First-principles data

When hexagonal In3AsO4 (P6_3) is calculated with PBEsol (remark: doubtful), the static dielectric constant is 18.9.
When tetragonal potassium tantalum phosphide (KTaP2) (I-42d) is calculated with r2SCAN (remark: doubtful), the static dielectric constant is 20.9.
We ran r2SCAN on Li2CdI4 (P-42m) (+1.2% biaxial strain in the (001) plane) and found that its static dielectric constant is 5.6.
We ran PBEsol on SrTiSi2O7 (Cmcm) (+0.75% uniaxial strain along [001]) and found that its static dielectric constant is 10.9.
When orthorhombic cesium palladium selenide (Cs2PdSe2) (Immm) is calculated with r2SCAN+D3(BJ)-ATM, the static dielectric constant is 9.1.
When MgCd2S2Te (Imm2) is calculated with r2SCAN, the static dielectric constant is 8.8.
When Na2HgBr4 (Cmmm) is calculated with r2SCAN, the static dielectric constant is 7.5.
When rhombohedral Al7PAs4Sb2 (R3m) is calculated with PBEsol (remark: doubtful), the static dielectric constant is 12.1.
When tetragonal beryllium telluride (BeTe) (P4_2/mnm) is calculated with r2SCAN+D4, the static dielectric constant is 7.9.
When monoclinic indium gallium aluminum phosphide (In3GaAlP5) (Cm) is calculated with r2SCAN, the static dielectric constant is 11.8.
When rhombohedral cesium sodium rhodium chloride (CsNa2RhCl6) (R-3) (fixed CsAg2RhCl6 cell) is calculated with PBEsol, the static dielectric constant is 4.9.
When cubic double perovskite Sr2AlNbO6 is calculated with r2SCAN+D3(BJ)-ATM, the static dielectric constant is 24.8. Experimentally, it has a static permittivity of 19 (ceramic, at 8.3 GHz, sintered in oxygen).
When CaCu2SiS4 (I-42m) (+1.6% uniaxial strain along [100], other dimensions held) is calculated with PBEsol, the static dielectric constant is 10.9.
When orthorhombic Li3BrI2 (Imm2) is calculated with PBEsol, the static dielectric constant is 5.0.
When monoclinic LiHF (C2/m) is calculated with r2SCAN, the static dielectric constant is 4.5.
When trigonal Cs3H2I (P-3m1) is calculated with r2SCAN, the static dielectric constant is 7.5.
We ran r2SCAN on SrCaMgPAs (Cmc21) and found that its static dielectric constant is 14.4.
When 2H-SiC (P6_3mc) (sheared by +3% between the [1-100] and [11-20] axes) is calculated with r2SCAN+D4, the static dielectric constant is 10.0. Experiment gives unstrained SiC (3C and 6H) a static permittivity of 9.7.
We ran r2SCAN on triclinic ScBi2SbS6 (P1) (-2.4% strain applied along the [001] axis) and found that its static dielectric constant is 31.1.
When SrZnO2 (R-3m) (+1% biaxial strain in the (10-10) plane) is calculated with r2SCAN+D4, the static dielectric constant is 6.6.
When tetragonal cesium silver osmium oxide (CsAgOsO4) (I-4) (fixed CsNaOsO4 cell) is calculated with r2SCAN (remark: doubtful), the static dielectric constant is 6.6.
When tetragonal AgAlGeS4 (I-4) is calculated with r2SCAN, the static dielectric constant is 8.1.
We ran r2SCAN on LiAlI4 (I-4) and found that its static dielectric constant is 4.5.
When monoclinic SrCa5P3At3 (Cm) (P = 6 GPa) is calculated with PBEsol, the static dielectric constant is 11.5.
When tetragonal scandium potassium fluoride (ScKF4) (P4/mmm) (fixed ScAgF4 cell) is calculated with PBEsol, the static dielectric constant is 12.1.
We ran r2SCAN on YSc5WO12 (P1) (+1% biaxial strain in the (001) plane) and found that its static dielectric constant is 30.2.
When monoclinic cesium potassium gold arsenide (CsK3Au2As2) (Pm) is calculated with PBEsol (remark: doubtful), the static dielectric constant is 13.6.
We ran r2SCAN on rhombohedral MgZnSSe (R3m) (+3% (10-10) biaxial strain) and found that its static dielectric constant is 8.4.
We ran r2SCAN on orthorhombic GaAl3P3Sb (Pmm2) (fixed GaAl3P3As cell) (remark: doubtful) and found that its static dielectric constant is 10.4.
We ran r2SCAN on orthorhombic BiSbO3 (Pna2_1) (+1.5% strain applied along the [100] axis) and found that its static dielectric constant is 28.5.
When cubic sodium barium iridium hydride (NaBaIrH6) (F-43m) is calculated with PBEsol, the static dielectric constant is 9.3.
When tetragonal K2MgSiTe4 (I-4) is calculated with PBEsol, the static dielectric constant is 12.4.